* Si4 Ta1 Ti2 V1 (Pmm2), at p = 16 GPa: PBEsol DOS within ~0.2 eV of EF 0.554 states/eV per atom
* Hg2 O7 Re2 (Fd-3m): PET-OMat-S (machine-learned potential) softest optical mode frequency at q = 0 (negative if unstable) 54.52 cm-1
* Al1 O6 Sr2 Ta1 (P4/mmm): LDA me* 0.40 m_e
* Co6 Nb7 (R-3m), biaxially strained by +4.5% in the (0001) plane: PBE lattice parameter along the a axis 5.195 Å, unit-cell edge length c 25.18 Å, mass density 8.497 g/cm3, average nearest-neighbor distance ⟨dNN⟩ 2.556 Å, minimum first-shell coordination distance d_min of Co 2.509 Å, largest Co–ligand distance in the first coordination shell 3.098 Å
* In2 Se1 Te1 (R3m): PET-OMAD-S+D3(BJ) (machine-learned potential) (remark: without LO-TO splitting) maximum zone-center phonon frequency (no LO-TO splitting) 215 cm-1
* F5 P1 (P63/mmc), +6.75% shear deformation between [1-100] and [0001]: PBEsol+D3(BJ) me* 0.88 m_e
* B1 Hf1 Ir6 Zr1 (P4mm): SevenNet-0 (machine-learned potential) formation energy per atom -0.74 eV/atom
* YAlO3 (R-3c): PBEsol computed lowest direct band-gap energy E_dir 5.112 eV
* Ga2 In1 P3 (Imm2), keeping the InGa2As3 lattice: r²SCAN computed Eg 1.13 eV
* K2PtSeS (Pmmm), -2.4% biaxial strain in the (001) plane: PET-OMat-S (machine-learned potential) (remark: without LO-TO splitting) maximum zone-center phonon frequency (no LO-TO splitting) 332 cm-1
* Ir11 Ni1 (P-6m2), +2.4% uniaxial deformation along [1-100]: SevenNet-l3i5 (machine-learned potential) atomic volume 14.5 Å^3/atom
* Mo3 S7 Se1 V1 (P3m1), biaxially strained by -1% in the (0001) plane: HSE06 largest local spin magnetic moment μ_spin 1.140 Bohr magnetons